Relaxed structures from a DFT study of B on Si's site next to Cl on C's site in SiC (P63mc)

They can include metastable forms and reference structures, such as a clean host or a free molecule. Learned potentials proposed many of the starting structures, and made any amorphous part.

A periodic cell (BC199ClSi199), relaxed in r2SCAN:
400
Lattice="15.3893 0 0 -7.6947 13.3275 0 0 0 20.1545" pbc="T T T"
Si 9.233 0 0
Si 12.311 0.001 0
Si -1.539 2.665 0
Si 7.694 2.665 -0.001
Si 10.772 2.665 0
Si -3.078 5.33 -0.001
Si -0.001 5.331 0
Si 3.077 5.331 0
Si 6.155 5.331 -0.001
Si 9.234 5.33 -0.002
Si 1.538 7.997 0
Si 4.616 7.998 -0.001
Si 3.077 10.664 0
C -0.002 0.001 1.887
C 3.077 0 1.885
C 6.156 0.001 1.886
C 9.232 0 1.891
C 12.311 0 1.892
C -1.539 2.664 1.891
C 1.537 2.665 1.889
C 4.617 2.665 1.887
C 7.694 2.664 1.89
C 10.772 2.664 1.891
C -3.078 5.329 1.889
C 0 5.329 1.89
C 3.077 5.33 1.89
C 6.155 5.329 1.89
C 9.233 5.329 1.888
C -1.539 7.994 1.886
C 1.539 7.996 1.889
C 4.616 7.997 1.889
C 7.693 7.994 1.885
C 10.772 7.994 1.884
C -3.077 10.661 1.883
C 0 10.664 1.887
C 3.077 10.663 1.89
C 6.154 10.664 1.888
C 9.231 10.661 1.884
Si 0 1.777 2.521
Si 3.077 1.78 2.512
Si 6.154 1.777 2.519
Si 9.233 1.776 2.522
Si 12.311 1.777 2.522
Si -1.539 4.442 2.521
Si 1.538 4.442 2.521
Si 4.616 4.441 2.52
Si 7.694 4.441 2.519
Si 10.772 4.441 2.52
Si -3.077 7.106 2.516
Si 0 7.106 2.518
Si 3.078 7.107 2.518
Si 6.154 7.106 2.517
Si 9.232 7.105 2.514
Si -4.617 9.77 2.504
Si -1.535 9.77 2.509
Si 1.538 9.774 2.519
Si 4.614 9.773 2.518
Si 7.689 9.77 2.507
Si -6.159 12.44 2.507
Si -3.076 12.439 2.508
Si -0.002 12.44 2.521
Si 3.076 12.44 2.522
Si 6.156 12.44 2.521
C 0.001 1.776 4.42
C 3.077 1.783 4.409
C 6.152 1.778 4.416
C 9.232 1.776 4.418
C 12.311 1.776 4.418
C -1.539 4.441 4.417
C 1.539 4.439 4.419
C 4.615 4.439 4.418
C 7.693 4.44 4.415
C 10.772 4.441 4.416
C -3.078 7.105 4.412
C 0.001 7.105 4.413
C 3.079 7.106 4.412
C 6.152 7.104 4.413
C 9.23 7.104 4.41
C -4.619 9.768 4.403
C -1.532 9.766 4.405
C 1.538 9.773 4.414
C 4.614 9.773 4.415
C 7.683 9.766 4.404
C -6.159 12.437 4.407
C -3.078 12.438 4.406
C -0.006 12.44 4.421
C 3.076 12.44 4.419
C 6.159 12.44 4.423
Si 0.003 0.004 5.047
Si 3.078 0.013 5.001
Si 6.151 0.006 5.044
Si 9.23 0 5.046
Si 12.31 0.001 5.043
Si -1.54 2.665 5.042
Si 1.538 2.665 5.046
Si 4.616 2.664 5.045
Si 7.693 2.664 5.041
Si 10.771 2.664 5.042
Si -3.077 5.328 5.041
Si 0 5.329 5.042
Si 3.077 5.331 5.04
Si 6.153 5.327 5.038
Si 9.232 5.326 5.038
Si -1.536 7.989 5.037
Si 1.541 7.994 5.035
Si 4.614 7.994 5.037
Si 7.689 7.988 5.032
Si 10.77 7.987 5.028
Si 9.218 10.65 4.992
Si -3.064 10.651 4.998
Si 0.002 10.662 5.04
Si 3.074 10.662 5.041
Si 6.149 10.661 5.036
C 3.075 0.001 6.902
C 6.137 0.008 6.94
C 12.313 0.001 6.933
C -1.537 2.664 6.931
C 1.544 2.659 6.939
C 4.608 2.658 6.938
C 7.69 2.663 6.929
C 10.771 2.663 6.93
C -3.076 5.329 6.93
C 0.002 5.328 6.929
C 3.078 5.332 6.928
C 6.151 5.326 6.928
C 9.231 5.327 6.927
C -1.537 7.993 6.923
C 1.543 7.993 6.917
C 4.616 7.995 6.926
C 7.689 7.991 6.924
C 10.767 7.988 6.918
C -3.069 10.649 6.904
C 9.215 10.647 6.901
C -0.006 10.66 6.926
C 3.074 10.661 6.928
C 6.154 10.66 6.927
C 1.532 13.326 6.935
C 0.014 0.004 6.951
Si -4.621 11.54 7.271
Si 9.229 8.863 7.544
Si 1.562 0.891 7.602
Si 4.591 0.888 7.601
Si 7.685 0.888 7.568
Si 10.768 0.887 7.565
Si 13.853 0.891 7.567
Si 6.151 3.548 7.562
Si 9.23 3.549 7.561
Si 0.002 3.553 7.564
Si 3.077 3.561 7.568
Si 12.311 3.552 7.563
Si -1.535 6.216 7.573
Si 1.539 6.221 7.562
Si 4.615 6.219 7.561
Si 7.69 6.209 7.557
Si 10.772 6.209 7.56
Si -3.081 8.863 7.555
Si 0.008 8.878 7.559
Si 3.075 8.884 7.56
Si 6.15 8.881 7.557
Si 1.534 11.547 7.574
Si -1.534 11.56 7.562
Si 4.609 11.551 7.56
Si 7.681 11.553 7.552
C -3.093 8.819 9.425
C 0.036 8.864 9.436
C 9.216 8.851 9.447
C -1.515 11.592 9.43
C 1.652 0.877 9.52
C 4.489 0.875 9.522
C 7.663 0.888 9.459
C 10.768 0.886 9.457
C 13.875 0.886 9.459
C 0.004 3.548 9.457
C 6.148 3.546 9.456
C 9.229 3.547 9.455
C 12.312 3.55 9.456
C 3.078 3.573 9.461
C -1.526 6.211 9.463
C 1.543 6.217 9.456
C 4.618 6.222 9.456
C 7.688 6.202 9.453
C 10.768 6.21 9.454
C 3.084 8.886 9.455
C 6.152 8.883 9.455
C 1.538 11.543 9.463
Cl -4.62 11.555 9.457
C 4.607 11.554 9.453
C 7.67 11.554 9.452
Si 0.045 0.019 10.096
Si 6.101 0.008 10.093
Si 12.315 0.003 10.08
Si -1.535 2.667 10.081
Si 1.547 2.685 10.092
Si 4.603 2.678 10.093
Si 7.689 2.659 10.082
Si 10.771 2.663 10.08
Si -3.068 5.331 10.08
Si 0.003 5.329 10.082
Si 3.076 5.341 10.084
Si 6.147 5.322 10.081
Si 9.235 5.32 10.081
Si -1.509 8.02 10.114
Si 1.548 7.992 10.078
Si 4.61 7.996 10.082
Si 7.666 7.962 10.085
Si 10.779 7.978 10.084
Si -0.021 10.626 10.114
Si 3.068 10.664 10.081
Si 6.117 10.659 10.084
Si 1.522 13.318 10.081
B 3.071 0.465 10.246
Si 8.977 10.507 10.173
Si -2.5 10.318 10.326
C 3.074 0.064 11.843
C -0.003 0.007 11.97
C 6.154 0.003 11.971
C 9.232 0.007 11.968
C 12.312 0.002 11.968
C -1.539 2.669 11.969
C 1.537 2.684 11.977
C 4.62 2.685 11.977
C 7.693 2.669 11.969
C 10.771 2.666 11.968
C 0.007 5.328 11.971
C 3.08 5.338 11.973
C 6.156 5.334 11.97
C 9.232 5.331 11.968
C 12.308 5.326 11.968
C -4.615 7.997 11.968
C -1.531 7.951 12
C 1.54 7.999 11.972
C 4.618 7.998 11.971
C 7.691 7.993 11.971
C -3.112 10.686 12.023
C 0.043 10.68 11.998
C 3.086 10.663 11.97
C 6.15 10.663 11.969
C 9.219 10.661 11.975
Si -1.515 9.763 12.541
Si 0 1.789 12.599
Si 3.078 1.802 12.593
Si 6.154 1.782 12.598
Si 9.233 1.779 12.596
Si 12.311 1.78 12.598
Si -1.537 4.449 12.598
Si 7.694 4.443 12.6
Si 10.773 4.441 12.596
Si 1.54 4.452 12.604
Si 4.617 4.453 12.606
Si -3.068 7.097 12.607
Si 0.003 7.097 12.611
Si 3.076 7.113 12.602
Si 6.151 7.106 12.604
Si 9.235 7.105 12.6
Si -4.615 9.775 12.602
Si 1.55 9.78 12.611
Si 4.612 9.774 12.602
Si 7.67 9.765 12.616
Si 0.007 12.44 12.605
Si 3.073 12.44 12.596
Si 6.153 12.444 12.598
Si -6.136 12.476 12.556
Si -3.105 12.47 12.561
C 0 1.782 14.493
C 3.077 1.781 14.489
C 6.156 1.782 14.493
C 9.234 1.779 14.493
C 12.312 1.779 14.493
C -1.538 4.446 14.495
C 1.541 4.447 14.499
C 4.617 4.448 14.499
C 7.694 4.445 14.495
C 10.773 4.443 14.494
C -3.08 7.109 14.5
C 0.008 7.107 14.505
C 3.081 7.111 14.498
C 6.156 7.11 14.497
C 9.233 7.109 14.494
C -4.621 9.771 14.491
C -1.529 9.771 14.482
C 1.546 9.771 14.504
C 4.618 9.776 14.497
C 7.693 9.776 14.499
C -6.144 12.446 14.463
C -0.003 12.444 14.499
C 3.077 12.441 14.493
C 6.157 12.441 14.492
C -3.087 12.453 14.471
Si 0.006 0.003 15.104
Si 3.081 0.004 15.109
Si 6.15 0.003 15.108
Si 9.231 0.001 15.116
Si 12.31 0.002 15.115
Si -1.539 2.669 15.116
Si 1.54 2.67 15.115
Si 4.618 2.669 15.114
Si 7.695 2.667 15.115
Si 10.772 2.667 15.116
Si -3.078 5.333 15.118
Si 0.002 5.334 15.121
Si 3.079 5.335 15.121
Si 6.156 5.333 15.119
Si 9.234 5.331 15.116
Si -4.616 7.997 15.118
Si -1.535 8.005 15.111
Si 1.542 7.998 15.124
Si 4.617 7.999 15.119
Si 7.695 7.995 15.119
Si -6.15 10.669 15.106
Si -3.068 10.665 15.091
Si -0.003 10.659 15.111
Si 3.077 10.664 15.119
Si 6.153 10.666 15.119
C 0.003 0.001 16.997
C 3.077 0.003 17
C 6.153 0.002 17.002
C 9.234 0.002 17.007
C 12.312 0.001 17.005
C -1.539 2.667 17.006
C 1.539 2.667 17.005
C 4.616 2.668 17.005
C 7.695 2.667 17.006
C 10.773 2.666 17.006
C -3.078 5.331 17.007
C 0 5.331 17.01
C 3.078 5.333 17.01
C 6.156 5.333 17.008
C 9.234 5.332 17.006
C -4.617 7.998 17.006
C -1.538 7.997 17.006
C 1.541 7.997 17.013
C 4.617 7.998 17.009
C 7.695 7.998 17.006
C -6.156 10.667 16.997
C -3.077 10.666 16.992
C 0.002 10.664 17.006
C 3.079 10.664 17.009
C 6.156 10.665 17.007
Si 1.54 0.89 17.631
Si 4.617 0.89 17.631
Si 7.693 0.889 17.632
Si 10.772 0.889 17.636
Si 13.851 0.889 17.631
Si 0 3.555 17.636
Si 3.078 3.556 17.635
Si 6.156 3.555 17.635
Si 9.234 3.554 17.635
Si 12.311 3.555 17.636
Si -1.539 6.222 17.635
Si 1.539 6.221 17.639
Si 4.617 6.221 17.638
Si 7.695 6.22 17.636
Si 10.773 6.22 17.635
Si -3.076 8.889 17.628
Si 0 8.887 17.635
Si 3.078 8.887 17.638
Si 6.156 8.887 17.636
Si 9.235 8.888 17.631
Si -4.614 11.552 17.626
Si -1.539 11.551 17.628
Si 1.538 11.552 17.635
Si 4.616 11.553 17.636
Si 7.696 11.553 17.631
C 1.538 0.889 19.529
C 4.616 0.889 19.529
C 7.694 0.889 19.53
C 10.773 0.889 19.533
C 13.85 0.889 19.529
C -0.001 3.554 19.532
C 3.077 3.554 19.532
C 6.155 3.554 19.531
C 9.233 3.554 19.532
C 12.311 3.553 19.533
C -1.539 6.219 19.532
C 1.539 6.219 19.535
C 4.617 6.22 19.534
C 7.695 6.219 19.531
C 10.772 6.219 19.531
C -3.078 8.886 19.527
C 0 8.886 19.532
C 3.078 8.887 19.534
C 6.155 8.886 19.531
C 9.233 8.886 19.528
C -4.617 11.551 19.525
C -1.539 11.552 19.527
C 1.539 11.552 19.532
C 4.617 11.552 19.532
C 7.694 11.552 19.528
Si 3.077 0.001 20.147
Si 6.156 0 20.149
Si -4.616 7.996 20.147
Si -1.539 7.996 20.15
Si 7.694 7.996 20.15
Si -6.156 10.663 20.146
Si -3.077 10.662 20.146
Si -0.001 0.001 20.15
Si 1.538 2.666 20.152
Si 4.616 2.666 20.151
Si 0 10.663 20.151
Si 6.155 10.664 20.151
